DFT results

Compound & Case & Functional & Remark & Result \\
\hline
amorphous In-Ga-Zn oxide (In:Ga:Zn = 1:3:6) & Zn atom (bonded to 3 O; to 4 O without the defect; 2.32 Å from the defect) at interstitial H (charge -1; as a hydroxyl; nearest metals Zn at 2.3 Å, Zn at 2.3 Å, Zn at 2.6 Å, Zn at 2.7 Å and In at 2.8 Å) & HSE06 on r2SCAN geometries & such values missed their lab check; a learned potential made the glass; metals trap two of the electrons, and in HSE06 such forms are almost never as stable as charge +1 & quadrupole coupling C_Q of ⁶⁷Zn -15.0 MHz \\
amorphous In-Zn oxide (In:Zn = 1:2) & Zn atom (bonded to 4 O; 3.78 Å from the defect) at an O vacancy holding one H (charge -1; as H on metal; the missing O was bonded to 3 In and 2 Zn; nearest metals In at 1.8 Å, Zn at 2.1 Å, In at 2.3 Å, In at 2.8 Å and Zn at 2.9 Å) & LAK on r2SCAN geometries & such values missed their lab check; a learned potential made the glass; it may ionize in a larger cell; metals trap two of the electrons, and in HSE06 such forms are almost never as stable as charge +1 & quadrupole coupling C_Q of ⁶⁷Zn 36.8 MHz \\
amorphous Ga-Zn-O with Ga:Zn = 1:1 & Zn atom (bonded to 4 O; 3.81 Å from the defect) at an O vacancy holding one H (charge -1; as H on metal; the missing O was bonded to 2 Ga and 1 Zn; nearest metals Ga at 1.2 Å, Ga at 1.7 Å, Zn at 2.7 Å, Ga at 3.5 Å and Zn at 3.6 Å) & LAK on r2SCAN geometries & such values missed their lab check; a learned potential made the glass; metals trap two of the electrons & quadrupole coupling C_Q of ⁶⁷Zn 18.9 MHz \\
amorphous Ga-Zn-O with Ga:Zn = 1:5 & Zn atom (bonded to 4 O; to 5 O without the defect; 3.90 Å from the defect) at an O vacancy (charge 0; the missing O was bonded to 4 Zn; nearest metals Zn at 1.5 Å, Zn at 1.7 Å, Zn at 2.4 Å, Zn at 2.9 Å and Zn at 3.0 Å) & r²SCAN & such values missed their lab check; a learned potential made the glass; includes a lasting rearrangement of the glass; the sign means little, as η is near 1 & quadrupole coupling C_Q of ⁶⁷Zn 23.4 MHz; field-gradient asymmetry η 0.97 \\
amorphous In-Zn-O with In:Zn = 5:1 & Zn atom (bonded to 4 O at 1.93 to 2.05 Å), defect-free, quenched sample 3 & HSE06 on r2SCAN geometries & such values missed their lab check; a learned potential made the glass & quadrupole coupling C_Q of ⁶⁷Zn 21.6 MHz \\
a-InGaZnO (In:Ga:Zn = 2:1:3) & Zn atom (bonded to 4 O at 1.93 to 2.05 Å), defect-free, quenched sample 5 & HSE06 on r2SCAN geometries & such values missed their lab check; a learned potential made the glass & quadrupole coupling C_Q of ⁶⁷Zn 21.1 MHz \\
amorphous In-Zn-O with In:Zn = 1:3 & Zn atom (bonded to 4 O; 2.81 Å from the defect) at an O vacancy (charge +2; the missing O was bonded to 4 Zn; nearest metals Zn at 2.2 Å, Zn at 2.4 Å, Zn at 2.5 Å, Zn at 2.8 Å and Zn at 3.5 Å) & HSE06 on r2SCAN geometries & such values missed their lab check; a learned potential made the glass & quadrupole coupling C_Q of ⁶⁷Zn 35.2 MHz \\
amorphous In-Ga-Zn oxide (In:Ga:Zn = 2:1:2) & Zn atom (bonded to 3 O; to 4 O without the defect; 2.31 Å from the defect) at an O vacancy (charge 0; the missing O was bonded to 2 In and 1 Zn; nearest metals In at 1.9 Å, Zn at 2.3 Å, Zn at 2.6 Å, In at 2.7 Å and Zn at 3.2 Å) & r²SCAN & such values missed their lab check; a learned potential made the glass; it may ionize in a larger cell & quadrupole coupling C_Q of ⁶⁷Zn 49.0 MHz; field-gradient asymmetry η 0.24 \\
amorphous Ga-Zn oxide (Ga:Zn = 1:2) & Zn atom (bonded to 3 O and 1 H; to 4 O without the defect; 1.97 Å from the defect) at an O vacancy holding one H (charge +1; as H on metal; the missing O was bonded to 1 Ga and 3 Zn; nearest metals Ga at 1.9 Å, Zn at 2.0 Å, Zn at 2.5 Å, Zn at 2.6 Å and Zn at 3.5 Å) & HSE06 on r2SCAN geometries & such values missed their lab check; a learned potential made the glass & quadrupole coupling C_Q of ⁶⁷Zn 33.8 MHz \\
a-InGaZnO (In:Ga:Zn = 1:4:1) & Zn atom (bonded to 4 O; 2.86 Å from the defect) at interstitial H (charge -1; as a hydroxyl; nearest metals Ga at 2.3 Å, Zn at 2.6 Å, Ga at 2.6 Å, In at 2.8 Å and Zn at 2.9 Å) & LAK on r2SCAN geometries & such values missed their lab check; a learned potential made the glass; metals trap two of the electrons, and in HSE06 such forms are almost never as stable as charge +1; includes a lasting rearrangement of the glass & quadrupole coupling C_Q of ⁶⁷Zn -25.6 MHz \\
amorphous In-Ga-Zn oxide (In:Ga:Zn = 3:2:1) & Zn atom (bonded to 4 O at 1.93 to 2.11 Å), defect-free, quenched sample 3 & r²SCAN & such values missed their lab check; a learned potential made the glass & quadrupole coupling C_Q of ⁶⁷Zn 20.8 MHz; field-gradient asymmetry η 0.38 \\
amorphous In-Ga-Zn oxide (In:Ga:Zn = 5:1:6) & Zn atom (bonded to 4 O; 3.15 Å from the defect) at an O vacancy holding one H (charge -1; as H on metal; the missing O was bonded to 2 In and 2 Zn; nearest metals Zn at 1.8 Å, In at 1.9 Å, In at 1.9 Å, Zn at 2.5 Å and Zn at 3.1 Å) & r²SCAN & such values missed their lab check; a learned potential made the glass; the structure isn't a minimum in HSE06; metals trap two of the electrons, and in HSE06 such forms are almost never as stable as charge +1 & quadrupole coupling C_Q of ⁶⁷Zn -16.5 MHz; field-gradient asymmetry η 0.36 \\